- dizinc stannate (P4$_1$22), Mo dopant on a Zn site, 4a site, CN = 6 (O), d$_{avg}$ = 2.13 Å: r²SCAN minimum Mo–O interatomic distance in charge state +1 2.08 Å, Mo dopant offset from the lattice site at q = +1 0.08 Å